Simulation summary

| Formula | Symmetry | Case | Theory | Remark | Result | expt. |
|---|---|---|---|---|---|---|
| BeCd2Hg2Se5 | I-4m2 | - | DFT-HSE06 | - | theoretical minimum direct band gap 0.895 eV | - |
| Sr2CdO2ClBr | I4mm | - | DFT-HSE06 | - | theoretical minimum direct band gap 4.257 eV; direction-averaged hole mass mh (harmonic mean) 0.590 m₀ | - |
| Hf2PtS6 | P-3m1 | +1% uniaxial strain along [11-20] | r²SCAN+D3(BJ) | - | theoretical minimum direct band gap 1.641 eV | - |
| In2Ga2STe3 | P3m1 | - | PBEsol+D3(BJ) | doubtful: the gap is so narrow that the bands may be crossed or inverted | theoretical minimum direct band gap 0.091 eV | - |
| ordered In0.4Ga0.6Sb | I-4m2 | - | r²SCANh | - | theoretical minimum direct band gap 0.586 eV | In0.4Ga0.6Sb (alloy, F-43m): band gap 0.4 eV (polycrystal, 300 K, electrical and optical) |
| Fr6Se2IBr | P-6m2 | - | HSE12 | - | theoretical minimum direct band gap 2.428 eV | - |
| HfSi3O8 | C2/m | - | DFT-PBEsol | - | theoretical minimum direct band gap 3.398 eV | - |
| AlRhF6 | R-3 | - | DFT-HSE06 | - | theoretical minimum direct band gap 4.376 eV | - |
| Rb2InBiI6 | R3 | at 1 GPa | optB86b-vdW | - | theoretical minimum direct band gap 0.849 eV | - |
| MgCd2Be2Te5 | I-4m2 | +1.12% shear strain between [001] and [110] | r²SCAN0 | - | theoretical minimum direct band gap 3.398 eV | - |
| As4Se5 | P21/m | - | HSE06+D3(BJ) | - | theoretical minimum direct band gap 2.017 eV | - |
| CsNaSe | P-6m2 | - | DFT-HSE06 | - | theoretical minimum direct band gap 2.557 eV | - |